DFT results

Task: estimate the HSE06 + SOC result for electrons in BeAs2 (P21/c).
Answer: Seebeck coefficient at 600 K (doping 1e+18 per cm³) -632 μV/K, Seebeck coefficient at 600 K (doping 1e+19 per cm³) -434 μV/K, Seebeck coefficient at 600 K (doping 1e+20 per cm³) -239 μV/K and Seebeck coefficient at 600 K (doping 1e+21 per cm³) -62 μV/K

Q: What does HSE06 + SOC give for mobile holes (h⁺) in R-Nb₂O₅ (C2/m, no. 12)?
A: The Seebeck coefficient at 600 K (doping 1e+18 per cm³) is 770 μV/K, the Seebeck coefficient at 600 K (doping 1e+19 per cm³) is 572 μV/K, the Seebeck coefficient at 600 K (doping 1e+20 per cm³) is 375 μV/K and the Seebeck coefficient at 600 K (doping 1e+21 per cm³) is 191 μV/K.

Task: estimate the HSE06 + SOC result for negative charge carriers (e⁻) in AlMnSi (I4mm, no. 107).
Answer: Seebeck coefficient at 600 K (doping 1e+18 per cm³) -731 μV/K, Seebeck coefficient at 600 K (doping 1e+19 per cm³) -533 μV/K, Seebeck coefficient at 600 K (doping 1e+20 per cm³) -339 μV/K and Seebeck coefficient at 600 K (doping 1e+21 per cm³) -166 μV/K

Task: estimate the r2SCAN + SOC result for mobile holes (h⁺) in Ti₃GeO₈ (C222, no. 21).
Answer: Seebeck coefficient at 600 K (doping 1e+18 per cm³) 815 μV/K, Seebeck coefficient at 600 K (doping 1e+19 per cm³) 617 μV/K, Seebeck coefficient at 600 K (doping 1e+20 per cm³) 420 μV/K and Seebeck coefficient at 600 K (doping 1e+21 per cm³) 231 μV/K

Task: estimate the HSE06 + SOC result for negative charge carriers (e⁻) in CdCu₂SiTe₂Se₂ (Fmm2, no. 42).
Answer: Seebeck coefficient at 600 K (doping 1e+18 per cm³) -430 μV/K, Seebeck coefficient at 600 K (doping 1e+19 per cm³) -241 μV/K and Seebeck coefficient at 600 K (doping 1e+20 per cm³) -94 μV/K

Q: What does r2SCAN + SOC give for electrons in RbVO3 (Pbcm) (remark: The electrons are so heavy that they may hop rather than move in bands, which the calculation assumes)?
A: The Seebeck coefficient at 600 K (doping 1e+18 per cm³) is -821 μV/K, the Seebeck coefficient at 600 K (doping 1e+19 per cm³) is -622 μV/K, the Seebeck coefficient at 600 K (doping 1e+20 per cm³) is -424 μV/K and the Seebeck coefficient at 600 K (doping 1e+21 per cm³) is -227 μV/K.

Q: What does r2SCAN + SOC give for holes in SrBiF5 (C2/c)?
A: The Seebeck coefficient at 600 K (doping 1e+18 per cm³) is 694 μV/K, the Seebeck coefficient at 600 K (doping 1e+19 per cm³) is 495 μV/K, the Seebeck coefficient at 600 K (doping 1e+20 per cm³) is 297 μV/K and the Seebeck coefficient at 600 K (doping 1e+21 per cm³) is 104 μV/K.

Task: estimate the r2SCAN + SOC result for negative charge carriers (e⁻) in PrLi₃Sb₂ (P3̄m1, no. 164) (remark: The undoped crystal's own electrons and holes change the coefficient by 10 μV/K or more up to 10²⁰ per cm³ at 300 K, up to 10²⁰ at 600 K and up to 10²⁰ at 900 K, and the second set's often at heavier doping and lower temperature too. Those values hang on the overlap, and on giving electrons and holes the same relaxation time. r2SCAN can close a real gap. In the DFT code and without spin-orbit coupling, HSE06 gives these bands a gap of 0.07 eV).
Answer: Seebeck coefficient at 600 K (doping 1e+18 per cm³) -37 μV/K, Seebeck coefficient at 600 K (doping 1e+19 per cm³) -46 μV/K, Seebeck coefficient at 600 K (doping 1e+20 per cm³) -95 μV/K and Seebeck coefficient at 600 K (doping 1e+21 per cm³) -72 μV/K

Task: estimate the r2SCAN + SOC result for negative charge carriers (e⁻) in hexagonal CrSi₂ (remark: The undoped crystal's own electrons and holes change the coefficient by 10 μV/K or more up to 10¹⁹ per cm³ at 600 K and up to 10²⁰ at 900 K, and the second set's often at heavier doping and lower temperature too. Those values, of which some even have their sign reversed, hang on the gap, and on giving electrons and holes the same relaxation time. HSE06 gives these bands a gap of 1.37 eV).
Answer: Seebeck coefficient at 600 K (doping 1e+18 per cm³) -178 μV/K, Seebeck coefficient at 600 K (doping 1e+19 per cm³) -477 μV/K, Seebeck coefficient at 600 K (doping 1e+20 per cm³) -309 μV/K and Seebeck coefficient at 600 K (doping 1e+21 per cm³) -148 μV/K

Q: What does HSE06 + SOC give for holes in LaYCu2O2Te2 (P4mm)?
A: The Seebeck coefficient at 600 K (doping 1e+18 per cm³) is 546 μV/K, the Seebeck coefficient at 600 K (doping 1e+19 per cm³) is 352 μV/K, the Seebeck coefficient at 600 K (doping 1e+20 per cm³) is 185 μV/K and the Seebeck coefficient at 600 K (doping 1e+21 per cm³) is 80 μV/K.

Task: estimate the HSE06 + SOC result for mobile holes (h⁺) in AgGaSe₂O₈ (C2/m, no. 12) (remark: The holes are so heavy that they may hop rather than move in bands, which the calculation assumes).
Answer: Seebeck coefficient at 600 K (doping 1e+18 per cm³) 800 μV/K, Seebeck coefficient at 600 K (doping 1e+19 per cm³) 601 μV/K, Seebeck coefficient at 600 K (doping 1e+20 per cm³) 402 μV/K and Seebeck coefficient at 600 K (doping 1e+21 per cm³) 201 μV/K

Task: estimate the r2SCAN + SOC result for mobile holes (h⁺) in SnZnAsP (I2₁2₁2₁, no. 24) (remark: The undoped crystal's own electrons and holes change the coefficient by 10 μV/K or more up to 10¹⁸ per cm³ at 900 K, and the second set's often at heavier doping and lower temperature too. Those values hang on the gap, and on giving electrons and holes the same relaxation time. r2SCAN usually makes a gap too narrow. HSE06 gives these bands a gap of 1.13 eV).
Answer: Seebeck coefficient at 600 K (doping 1e+18 per cm³) 577 μV/K, Seebeck coefficient at 600 K (doping 1e+19 per cm³) 382 μV/K, Seebeck coefficient at 600 K (doping 1e+20 per cm³) 205 μV/K and Seebeck coefficient at 600 K (doping 1e+21 per cm³) 79 μV/K

Task: estimate the HSE06 + SOC result for mobile holes (h⁺) in ordered Cs₀.₄Li₀.₆I (C2/m, no. 12).
Answer: Seebeck coefficient at 600 K (doping 1e+18 per cm³) 617 μV/K, Seebeck coefficient at 600 K (doping 1e+19 per cm³) 420 μV/K, Seebeck coefficient at 600 K (doping 1e+20 per cm³) 231 μV/K and Seebeck coefficient at 600 K (doping 1e+21 per cm³) 82 μV/K

Q: What does r2SCAN + SOC give for mobile holes (h⁺) in B2 FeTi (remark: The undoped crystal's own electrons and holes change the coefficient by 10 μV/K or more up to 10²¹ per cm³ at 300 K, up to 10²¹ at 600 K and up to 10²¹ at 900 K, and the second set's often at heavier doping and lower temperature too. Those values hang on the overlap, and on giving electrons and holes the same relaxation time. HSE06 gives these bands no gap)?
A: The Seebeck coefficient at 600 K (doping 1e+18 per cm³) is 9 μV/K, the Seebeck coefficient at 600 K (doping 1e+19 per cm³) is 9 μV/K, the Seebeck coefficient at 600 K (doping 1e+20 per cm³) is 9 μV/K and the Seebeck coefficient at 600 K (doping 1e+21 per cm³) is 10 μV/K.

Q: What does HSE06 + SOC give for mobile holes (h⁺) in CdCl2-type MgCl₂?
A: The Seebeck coefficient at 600 K (doping 1e+18 per cm³) is 707 μV/K, the Seebeck coefficient at 600 K (doping 1e+19 per cm³) is 509 μV/K, the Seebeck coefficient at 600 K (doping 1e+20 per cm³) is 314 μV/K and the Seebeck coefficient at 600 K (doping 1e+21 per cm³) is 141 μV/K.

Task: estimate the r2SCAN + SOC result for negative charge carriers (e⁻) in SnHgCuAgS₄ (I4̄, no. 82) (remark: The undoped crystal's own electrons and holes change the coefficient by 10 μV/K or more up to 10¹⁸ per cm³ at 300 K, up to 10¹⁹ at 600 K and up to 10¹⁹ at 900 K, and the second set's often at heavier doping and lower temperature too. Those values hang on the gap, and on giving electrons and holes the same relaxation time. r2SCAN usually makes a gap too narrow. HSE06 gives these bands a gap of 0.72 eV).
Answer: Seebeck coefficient at 600 K (doping 1e+18 per cm³) -66 μV/K and Seebeck coefficient at 600 K (doping 1e+19 per cm³) -90 μV/K

Q: What does HSE06 + SOC give for holes in Sc2O2Se (P63/mmc)?
A: The Seebeck coefficient at 600 K (doping 1e+18 per cm³) is 557 μV/K, the Seebeck coefficient at 600 K (doping 1e+19 per cm³) is 361 μV/K, the Seebeck coefficient at 600 K (doping 1e+20 per cm³) is 178 μV/K and the Seebeck coefficient at 600 K (doping 1e+21 per cm³) is 70 μV/K.

Task: estimate the r2SCAN + SOC result for negative charge carriers (e⁻) in Au₂SrO₄ (I4₁/a, no. 88).
Answer: Seebeck coefficient at 600 K (doping 1e+18 per cm³) -734 μV/K, Seebeck coefficient at 600 K (doping 1e+19 per cm³) -535 μV/K, Seebeck coefficient at 600 K (doping 1e+20 per cm³) -337 μV/K and Seebeck coefficient at 600 K (doping 1e+21 per cm³) -143 μV/K

Q: What does r2SCAN + SOC give for mobile holes (h⁺) in Al₂Mg₂S₅ (P3̄m1, no. 164)?
A: The Seebeck coefficient at 600 K (doping 1e+18 per cm³) is 700 μV/K, the Seebeck coefficient at 600 K (doping 1e+19 per cm³) is 501 μV/K, the Seebeck coefficient at 600 K (doping 1e+20 per cm³) is 304 μV/K and the Seebeck coefficient at 600 K (doping 1e+21 per cm³) is 108 μV/K.

Q: What does r2SCAN + SOC give for negative charge carriers (e⁻) in DyLiRb₂Br₆ (Fm3̄m, no. 225)?
A: The Seebeck coefficient at 600 K (doping 1e+18 per cm³) is -726 μV/K, the Seebeck coefficient at 600 K (doping 1e+19 per cm³) is -528 μV/K, the Seebeck coefficient at 600 K (doping 1e+20 per cm³) is -333 μV/K and the Seebeck coefficient at 600 K (doping 1e+21 per cm³) is -154 μV/K.

Q: What does HSE06 + SOC give for negative charge carriers (e⁻) in Y₆BaSi₃B₆O₂₄F₂ (P3m1, no. 156)?
A: The Seebeck coefficient at 600 K (doping 1e+18 per cm³) is -564 μV/K, the Seebeck coefficient at 600 K (doping 1e+19 per cm³) is -366 μV/K, the Seebeck coefficient at 600 K (doping 1e+20 per cm³) is -180 μV/K and the Seebeck coefficient at 600 K (doping 1e+21 per cm³) is -42 μV/K.

Q: What does r2SCAN + SOC give for negative charge carriers (e⁻) in ordered Bi₂Te₀.₅S₂.₅ (C2/m, no. 12) (remark: The undoped crystal's own electrons and holes change the coefficient by 10 μV/K or more up to 10¹⁸ per cm³ at 300 K, up to 10¹⁹ at 600 K and up to 10²⁰ at 900 K, and the second set's often at heavier doping and lower temperature too. Those values hang on the gap, and on giving electrons and holes the same relaxation time. r2SCAN usually makes a gap too narrow. HSE06 gives these bands a gap of 0.33 eV)?
A: The Seebeck coefficient at 600 K (doping 1e+18 per cm³) is -153 μV/K, the Seebeck coefficient at 600 K (doping 1e+19 per cm³) is -207 μV/K, the Seebeck coefficient at 600 K (doping 1e+20 per cm³) is -119 μV/K and the Seebeck coefficient at 600 K (doping 1e+21 per cm³) is -48 μV/K.

Q: What does r2SCAN + SOC give for negative charge carriers (e⁻) in Ca₂BN₂F (Pnma, no. 62)?
A: The Seebeck coefficient at 600 K (doping 1e+18 per cm³) is -651 μV/K, the Seebeck coefficient at 600 K (doping 1e+19 per cm³) is -453 μV/K, the Seebeck coefficient at 600 K (doping 1e+20 per cm³) is -260 μV/K and the Seebeck coefficient at 600 K (doping 1e+21 per cm³) is -96 μV/K.

Task: estimate the HSE06 + SOC result for holes in SrSnF6 (Fm-3m) (remark: The holes are so heavy that they may hop rather than move in bands, which the calculation assumes).
Answer: Seebeck coefficient at 600 K (doping 1e+18 per cm³) 892 μV/K, Seebeck coefficient at 600 K (doping 1e+19 per cm³) 693 μV/K, Seebeck coefficient at 600 K (doping 1e+20 per cm³) 495 μV/K and Seebeck coefficient at 600 K (doping 1e+21 per cm³) 296 μV/K

Q: What does r2SCAN + SOC give for mobile holes (h⁺) in Cd₂HgSe₃ (Cc, no. 9) (remark: The undoped crystal's own electrons and holes change the coefficient by 10 μV/K or more up to 10¹⁸ per cm³ at 600 K and up to 10¹⁹ at 900 K, and the second set's often at heavier doping and lower temperature too. Those values, of which some even have their sign reversed, hang on the gap, and on giving electrons and holes the same relaxation time. r2SCAN usually makes a gap too narrow. HSE06 gives these bands a gap of 0.81 eV)?
A: The Seebeck coefficient at 600 K (doping 1e+18 per cm³) is 205 μV/K, the Seebeck coefficient at 600 K (doping 1e+19 per cm³) is 401 μV/K, the Seebeck coefficient at 600 K (doping 1e+20 per cm³) is 222 μV/K and the Seebeck coefficient at 600 K (doping 1e+21 per cm³) is 93 μV/K.

Task: estimate the HSE06 + SOC result for mobile holes (h⁺) in norsethite BaMgC₂O₆ (R3̄c, no. 167).
Answer: Seebeck coefficient at 600 K (doping 1e+18 per cm³) 716 μV/K, Seebeck coefficient at 600 K (doping 1e+19 per cm³) 518 μV/K, Seebeck coefficient at 600 K (doping 1e+20 per cm³) 322 μV/K and Seebeck coefficient at 600 K (doping 1e+21 per cm³) 143 μV/K

Q: What does HSE06 + SOC give for negative charge carriers (e⁻) in BiSr₂SbO₆ (C2/m, no. 12)?
A: The Seebeck coefficient at 600 K (doping 1e+18 per cm³) is -553 μV/K, the Seebeck coefficient at 600 K (doping 1e+19 per cm³) is -359 μV/K, the Seebeck coefficient at 600 K (doping 1e+20 per cm³) is -189 μV/K and the Seebeck coefficient at 600 K (doping 1e+21 per cm³) is -87 μV/K.

Q: What does HSE06 + SOC give for mobile holes (h⁺) in Al₂Zn₃SeS₅ (R3, no. 146)?
A: The Seebeck coefficient at 600 K (doping 1e+18 per cm³) is 676 μV/K, the Seebeck coefficient at 600 K (doping 1e+19 per cm³) is 478 μV/K, the Seebeck coefficient at 600 K (doping 1e+20 per cm³) is 281 μV/K and the Seebeck coefficient at 600 K (doping 1e+21 per cm³) is 101 μV/K.

Task: estimate the r2SCAN + SOC result for holes in BaNbO3 (P63/mmc) (remark: The undoped crystal's own electrons and holes change the coefficient by 10 μV/K or more up to 10¹⁹ per cm³ at 300 K, up to 10²⁰ at 600 K and up to 10²⁰ at 900 K, and the second set's often at heavier doping and lower temperature too. Those values hang on the gap, and on giving electrons and holes the same relaxation time. r2SCAN usually makes a gap too narrow. HSE06 gives these bands a gap of 0.84 eV).
Answer: Seebeck coefficient at 600 K (doping 1e+18 per cm³) 56 μV/K, Seebeck coefficient at 600 K (doping 1e+19 per cm³) 71 μV/K, Seebeck coefficient at 600 K (doping 1e+20 per cm³) 161 μV/K and Seebeck coefficient at 600 K (doping 1e+21 per cm³) 88 μV/K

Task: estimate the r2SCAN + SOC result for holes in NaInCr2O8·2H2O (C2/m).
Answer: Seebeck coefficient at 600 K (doping 1e+18 per cm³) 792 μV/K, Seebeck coefficient at 600 K (doping 1e+19 per cm³) 594 μV/K, Seebeck coefficient at 600 K (doping 1e+20 per cm³) 397 μV/K and Seebeck coefficient at 600 K (doping 1e+21 per cm³) 209 μV/K

Task: estimate the r2SCAN + SOC result for mobile holes (h⁺) in Ca₃TeSe₂ (P3̄m1, no. 164).
Answer: Seebeck coefficient at 600 K (doping 1e+18 per cm³) 521 μV/K, Seebeck coefficient at 600 K (doping 1e+19 per cm³) 325 μV/K, Seebeck coefficient at 600 K (doping 1e+20 per cm³) 149 μV/K and Seebeck coefficient at 600 K (doping 1e+21 per cm³) 53 μV/K

Q: What does HSE06 + SOC give for negative charge carriers (e⁻) in Ga₃AgAs₂Se₂ (P4̄m2, no. 115)?
A: The Seebeck coefficient at 600 K (doping 1e+18 per cm³) is -278 μV/K and the Seebeck coefficient at 600 K (doping 1e+19 per cm³) is -115 μV/K.